Compound, Symmetry, Case, Theory, Remark, Result
SiO2 layer on the (001) surface of silicon, -, Si atom (bonded to 3 O at 1.61 to 1.64 Å and 1 N at 1.71 Å; bonded to the added N; 3.2 Å into the amorphous SiO2 from the interface) at a Si dangling bond (backed by three O) with added NH2 (charge 0; 2.7 Å into the amorphous SiO2 from the interface) in a stack, r2SCAN ΔSCF on HSE06 geometries, atoms' shifts narrowly missed their lab check; one small model of the interface; the frozen core made Si's shifts 12% too large in test molecules, core-level Si 2p binding-energy shift (relative to the same atom without the defect) 0.26 eV
diamond cubic Si, Fd-3m, "Bi on Si's site next to N on Si's site, charge 0, atom: Si with 1 N at 1.84 Å and 3 Si at 2.34 to 2.44 Å, 1.8 Å from the defect", PBEsol ΔSCF on r2SCAN geometries, such values missed their lab check; one k-point can split like atoms by about 0.3 eV; the frozen core may make Si's shifts 10 to 20% too large, core-level Si 2p binding-energy shift (relative to the perfect crystal) 0.86 eV
nitrided SiO2 on the polar faces of 4H-SiC, -, Si atom (bonded to 3 O at 1.63 to 1.64 Å and 1 N at 1.75 Å; 2.5 Å into the amorphous SiO2 from the interface at the Si face (0001) of 4H-SiC) in a stack, HSE06 ΔSCF, atoms' shifts narrowly missed their lab check; one small model of the interface; the frozen core made Si's shifts 12% too large in test molecules; includes this model's interface dipole, core-level Si 2p binding-energy shift (relative to the mean line inside the 4H-SiC) 2.21 eV